Computed values

Ba3MgIrO6 (R-3c) | r2SCAN | first moment of the normalized barium partial phonon density of states 109 1/cm | first moment of the normalized magnesium partial phonon density of states 276 1/cm | first moment of the normalized iridium partial phonon density of states 184 1/cm | first moment of the normalized oxygen partial phonon density of states 371 1/cm
Ca$_2$Ag$_3$RuO$_6$ (No. 12) | r2SCAN | first moment of the normalized silver partial phonon density of states 106 1/cm | first moment of the normalized calcium partial phonon density of states 231 1/cm | first moment of the normalized ruthenium partial phonon density of states 251 1/cm | first moment of the normalized oxygen partial phonon density of states 427 1/cm
Ir$_3$Sn$_7$ (No. 229) | r2SCAN | ⟨ω$_{ph}$⟩ 129 1/cm | Debye temperature θ$_D$ from the average phonon frequency 248 K | maximum phonon gap width Δω$_{max}$ 0 1/cm | zero-point vibrational energy 24.1 meV atom⁻¹ | c$_V$(298 K) 0.171 J g⁻¹ K⁻¹
La$_3$SbN$_2$ (No. 59) | r2SCAN | first moment of the normalized lanthanum partial phonon density of states 114 1/cm | first moment of the normalized antimony partial phonon density of states 90 1/cm | first moment of the normalized nitrogen partial phonon density of states 361 1/cm
Cs2MnSnTe4 (Fddd) | r2SCAN+rVV10 | first moment of the normalized cesium partial phonon density of states 48 1/cm | first moment of the normalized manganese partial phonon density of states 146 1/cm | first moment of the normalized tin partial phonon density of states 134 1/cm | first moment of the normalized tellurium partial phonon density of states 85 1/cm
RbBiO2 (C2/c) | r2SCAN | first moment of the normalized rubidium partial phonon density of states 86 1/cm | first moment of the normalized bismuth partial phonon density of states 106 1/cm | first moment of the normalized oxygen partial phonon density of states 346 1/cm
Zn$_3$MnSe$_4$ (No. 121) | r2SCAN | first moment of the normalized zinc partial phonon density of states 143 1/cm | first moment of the normalized manganese partial phonon density of states 166 1/cm | first moment of the normalized selenium partial phonon density of states 156 1/cm
ordered BeTe$_{0.5}$S$_{0.5}$ (No. 122) | r2SCAN | first moment of the normalized beryllium partial phonon density of states 463 1/cm | first moment of the normalized tellurium partial phonon density of states 129 1/cm | first moment of the normalized sulfur partial phonon density of states 276 1/cm
TlV$_3$O$_6$(SeO$_3$)$_2$ (No. 173) | r2SCAN+rVV10 | first moment of the normalized thallium partial phonon density of states 32 1/cm | first moment of the normalized vanadium partial phonon density of states 365 1/cm | first moment of the normalized selenium partial phonon density of states 262 1/cm | first moment of the normalized oxygen partial phonon density of states 450 1/cm
ordered Sc$_2$Te$_{2.5}$S$_{0.5}$ (No. 12) | r2SCAN+rVV10 | first moment of the normalized scandium partial phonon density of states 179 1/cm | first moment of the normalized tellurium partial phonon density of states 102 1/cm | first moment of the normalized sulfur partial phonon density of states 198 1/cm
Ag2InGaTe4 (I-4) | r2SCAN+rVV10 | first moment of the normalized silver partial phonon density of states 79 1/cm | first moment of the normalized indium partial phonon density of states 115 1/cm | first moment of the normalized gallium partial phonon density of states 160 1/cm | first moment of the normalized tellurium partial phonon density of states 111 1/cm
BaZn$_2$ (No. 15) | r2SCAN | first moment of the normalized barium partial phonon density of states 74 1/cm | first moment of the normalized zinc partial phonon density of states 97 1/cm
Ba$_4$Mn$_3$O$_{10}$ (No. 64) | r2SCAN+U | first moment of the normalized barium partial phonon density of states 106 1/cm | first moment of the normalized manganese partial phonon density of states 335 1/cm | first moment of the normalized oxygen partial phonon density of states 402 1/cm
Ag$_5$Mg$_3$F$_{12}$ (No. 189) | r2SCAN | ⟨ω$_{ph}$⟩ 224 1/cm | Debye temperature θ$_D$ from the average phonon frequency 429 K | maximum phonon gap width Δω$_{max}$ 0 1/cm | zero-point vibrational energy 41.6 meV atom⁻¹ | c$_V$(298 K) 0.527 J g⁻¹ K⁻¹
trigonal Mg$_3$Bi$_2$ | r2SCAN+rVV10 | first moment of the normalized magnesium partial phonon density of states 179 1/cm | first moment of the normalized bismuth partial phonon density of states 69 1/cm
Ag$_2$CdSiTeS$_3$ (No. 8) | r2SCAN | first moment of the normalized silver partial phonon density of states 69 1/cm | first moment of the normalized cadmium partial phonon density of states 90 1/cm | first moment of the normalized silicon partial phonon density of states 360 1/cm | first moment of the normalized tellurium partial phonon density of states 111 1/cm | first moment of the normalized sulfur partial phonon density of states 252 1/cm
BaFe2P2 (I4/mmm) | r2SCAN | first moment of the normalized barium partial phonon density of states 83 1/cm | first moment of the normalized iron partial phonon density of states 206 1/cm | first moment of the normalized phosphorus partial phonon density of states 272 1/cm
ZnBeTe2 (Pmn21) | r2SCAN+rVV10 | first moment of the normalized zinc partial phonon density of states 147 1/cm | first moment of the normalized beryllium partial phonon density of states 421 1/cm | first moment of the normalized tellurium partial phonon density of states 119 1/cm
LaAu$_2$(SO$_4$)$_4$ (No. 12) | r2SCAN | first moment of the normalized lanthanum partial phonon density of states 123 1/cm | first moment of the normalized gold partial phonon density of states 127 1/cm | first moment of the normalized sulfur partial phonon density of states 672 1/cm | first moment of the normalized oxygen partial phonon density of states 513 1/cm
Sm$_2$NiMnO$_6$ (No. 14) | r2SCAN+U | first moment of the normalized samarium partial phonon density of states 137 1/cm | first moment of the normalized nickel partial phonon density of states 240 1/cm | first moment of the normalized manganese partial phonon density of states 350 1/cm | first moment of the normalized oxygen partial phonon density of states 429 1/cm
MnPdTiSe$_4$ (No. 8) | r2SCAN | first moment of the normalized manganese partial phonon density of states 143 1/cm | first moment of the normalized palladium partial phonon density of states 105 1/cm | first moment of the normalized titanium partial phonon density of states 199 1/cm | first moment of the normalized selenium partial phonon density of states 138 1/cm
orthorhombic TiNiSi | r2SCAN | first moment of the normalized titanium partial phonon density of states 243 1/cm | first moment of the normalized nickel partial phonon density of states 214 1/cm | first moment of the normalized silicon partial phonon density of states 358 1/cm
VCl$_3$ (No. 2) | r2SCAN+U+rVV10 | first moment of the normalized vanadium partial phonon density of states 236 1/cm | first moment of the normalized chlorine partial phonon density of states 197 1/cm
Na5CaBr7 (Cmcm) | r2SCAN+rVV10 | first moment of the normalized sodium partial phonon density of states 155 1/cm | first moment of the normalized calcium partial phonon density of states 144 1/cm | first moment of the normalized bromine partial phonon density of states 90 1/cm